DFT results

We ran HISS on F_O in amorphous In-Ga-Zn-O (In:Ga:Zn = 4:1:1) (at an O site originally bonded to In at 2.08 Å, In at 2.12 Å, In at 2.13 Å) (remark: a learned potential made the glass; not checked against measurements; one site in one model) and found that its reaction energy E_r for occupying the vacant O site from ½F2 (charge state going from 0 to +1, electron chemical potential at the CBM, negative if downhill) is -4.77 eV and its reaction energy E_r for occupying the vacant O site from ½F2 (charge state going from +2 to +1, electron chemical potential at the CBM, negative if downhill) is -5.20 eV.

We ran HSE on fluorine incorporated in place of oxygen in the amorphous InGaZnO4 network (at an O site originally bonded to Ga at 1.83 Å, In at 2.11 Å, In at 2.18 Å, In at 2.27 Å) (remark: a learned potential made the glass; not checked against measurements; one site in one model) and found that its reaction energy E_r for occupying the vacant O site from ½F2 (charge state going from 0 to +1, electron chemical potential at the CBM, negative if downhill) is -4.35 eV and its reaction energy E_r for occupying the vacant O site from ½F2 (charge state going from +2 to +1, electron chemical potential at the CBM, negative if downhill) is -4.96 eV.